Simulation summary

* HfSnS$_2$Te$_2$ (P3m1, No. 156): LDA density of states within about 0.2 eV of the Fermi level 0.247 states/eV per atom
* MgZnGa (P6$_3$/mmc, No. 194): HSEsol density of states within about 0.2 eV of the Fermi level 0.315 states/eV per atom
* AgHfPd (P4/nmm): BEEF-vdW (remark: doubtful: the average over energy may be far from the value at the Fermi level itself, and can even change the other way) density of states within about 0.2 eV of the Fermi level 0.568 states/eV per atom
* ZnCoB (P4/nmm): HSE06 density of states within about 0.2 eV of the Fermi level 0.149 states/eV per atom
* AuLi (P213): SG4 density of states within about 0.2 eV of the Fermi level 0.239 states/eV per atom
* IrPt$_4$ (I4/m, No. 87): PBEsol density of states within about 0.2 eV of the Fermi level 1.529 states/eV per atom
* GeNb3C3Sn (Pmm2), +1.5% biaxial strain in the (001) plane, other dimensions held: r²SCAN+SOC density of states within about 0.2 eV of the Fermi level 0.463 states/eV per atom
* YZn2Ge (P4/mmm), +0.8% biaxial strain in the (001) plane: WC density of states within about 0.2 eV of the Fermi level 0.304 states/eV per atom, mean Fermi velocity 8.699 10⁵ m/s
* Pd$_2$In$_2$Sn (P$\bar{3}$m1, No. 164): GAM density of states within about 0.2 eV of the Fermi level 0.330 states/eV per atom
* CaPtGa$_6$ (P4/mmm, No. 123): BLYP density of states within about 0.2 eV of the Fermi level 0.297 states/eV per atom
* LuScZnIn (I4/mmm, No. 139), +3% isotropic strain within the (110) plane: r²SCAN+SOC density of states within about 0.2 eV of the Fermi level 0.669 states/eV per atom, energy relative to the unstrained cell 10.50 meV/atom, mean in-plane stress, positive in tension 2.606 GPa
* WRh3 (Pm-3m): PBEsol density of states within about 0.2 eV of the Fermi level 0.721 states/eV per atom, mean Fermi velocity 3.910 10⁵ m/s, shear modulus (Hill average) 176.6 GPa, Young's modulus (Hill average) 447.2 GPa, elastic constant C11 502.9 GPa, elastic constant C12 227.5 GPa
* TiNbWAl (P4mm, No. 99), at 5 GPa: r²SCAN density of states within about 0.2 eV of the Fermi level 0.520 states/eV per atom, mean Fermi velocity 2.855 10⁵ m/s
* 1T-SiTe2 (P-3m1), -2% uniaxial strain along [11-20]: BEEF-vdW density of states within about 0.2 eV of the Fermi level 0.456 states/eV per atom, mean Fermi velocity 5.220 10⁵ m/s, energy relative to the unstrained cell 1.612 meV/atom, uniaxial stress, positive in tension -0.982 GPa
* Cu3WAs2 (P-4m2), on the lattice of CrCu3As2: r²SCAN+SOC density of states within about 0.2 eV of the Fermi level 0.305 states/eV per atom
* Cd$_3$IrAu$_2$ (P4/mmm, No. 123): HSE06 density of states within about 0.2 eV of the Fermi level 0.242 states/eV per atom
* dibarium nitride (P4/nmm, No. 129): vdW-DF2 density of states within about 0.2 eV of the Fermi level 0.590 states/eV per atom
* La3ZnN (P4/mmm): TM density of states within about 0.2 eV of the Fermi level 0.922 states/eV per atom
* yttrium disilicide (P6/mmm, No. 191), under uniaxial strain of +1.2% in the [1$\bar{1}$00] direction: LDA density of states within about 0.2 eV of the Fermi level 0.568 states/eV per atom, mean Fermi velocity 6.917 10⁵ m/s, uniaxial stress, positive in tension -1.431 GPa
* Pt$_2$InSn (P4/mmm, No. 123), lattice parameters set to Rh$_2$InSn values: LAK density of states within about 0.2 eV of the Fermi level 0.293 states/eV per atom, mean Fermi velocity 9.548 10⁵ m/s
* molybdenum diphosphide (C2/m, No. 12), -1.5% isotropic strain within the (001) plane: AM05 density of states within about 0.2 eV of the Fermi level 0.220 states/eV per atom
* Mn$_3$Cu (Pm$\bar{3}$m, No. 221), lattice parameters set to Mn$_3$Pt values: optB86b-vdW density of states within about 0.2 eV of the Fermi level 1.842 states/eV per atom, mean Fermi velocity 2.116 10⁵ m/s, largest spin moment on one atom 0.000 μB
* VNb$_2$Mn$_3$ (P4/mmm, No. 123): MS-PBEl density of states within about 0.2 eV of the Fermi level 0.336 states/eV per atom
* Sc5C (R-3m): PBEsol density of states within about 0.2 eV of the Fermi level 1.371 states/eV per atom, shear modulus (Hill average) 32.02 GPa, Young's modulus (Hill average) 82.69 GPa, elastic constant C11 135.4 GPa, elastic constant C12 49.90 GPa, elastic constant C13 26.50 GPa
* La$_3$Hg$_2$ (I4/mmm, No. 139): r²SCAN density of states within about 0.2 eV of the Fermi level 1.293 states/eV per atom
* Mg$_2$YSi$_2$ (P4/mmm, No. 123), +1.6% isotropic strain within the (001) plane: HSE06 density of states within about 0.2 eV of the Fermi level 0.263 states/eV per atom, energy relative to the unstrained cell 5.493 meV/atom, mean in-plane stress, positive in tension 2.673 GPa
* D022 vanadium trialuminide: rVV10 density of states within about 0.2 eV of the Fermi level 0.252 states/eV per atom, mean Fermi velocity 1.992 10⁵ m/s
* BaIr$_2$P$_2$ (I4/mmm, No. 139), lattice parameters set to BaIr$_2$As$_2$ values: rev-vdW-DF2 density of states within about 0.2 eV of the Fermi level 0.571 states/eV per atom
* SrFeCoP$_2$ (I$\bar{4}$m2, No. 119): PBEsol density of states within about 0.2 eV of the Fermi level 0.440 states/eV per atom, shear modulus (Hill average) 65.58 GPa, Young's modulus (Hill average) 162.2 GPa, elastic constant C11 241.1 GPa, elastic constant C12 73.05 GPa, elastic constant C13 62.17 GPa
* TiPd$_2$ (I4/mmm, No. 139): WC density of states within about 0.2 eV of the Fermi level 0.708 states/eV per atom, mean Fermi velocity 3.131 10⁵ m/s
* Cu$_2$SnSb$_2$ (R$\bar{3}$m, No. 166): HLE17 density of states within about 0.2 eV of the Fermi level 0.511 states/eV per atom
* Mg$_5$Ag (R32, No. 155), lattice parameters set to Mg$_5$In values: HSE06 density of states within about 0.2 eV of the Fermi level 0.273 states/eV per atom